Computed values

compound  functional  result
TiAlN2(001) [P4/mmm] [rock salt (100)] on Re(10-10) [P6_3/mmc]  r2SCAN+rVV10  work of separation W_sep 3.36 J m⁻²; minimum atom–atom distance between film and substrate 2.18 angstrom; contact potential difference V_CPD -3.08 eV
BeO(10-10) [P6_3mc] on K2HgO2(001) [I4/mmm]  r2SCAN+rVV10  work of separation W_sep 0.301 J m⁻²; minimum atom–atom distance between film and substrate 2.91 angstrom; interface dipole Δ 0.465 eV
Fm-3m NaCl(100) on Pnma BaCO3(101)  r2SCAN+rVV10  work of separation W_sep 0.356 J m⁻²; minimum atom–atom distance between film and substrate 2.40 angstrom; interface dipole Δ 0.902 eV
PtAs2(100) [Pa-3] on FeSe2(101) [Pnnm]  r2SCAN+rVV10  work of separation W_sep 1.70 J m⁻²; minimum atom–atom distance between film and substrate 2.38 angstrom; interface dipole Δ 0.496 eV